Calculated properties

When monoclinic ZrO2 is calculated with vdW-DF3-opt2, the magnetic moment is 0.00 μ_B/atom.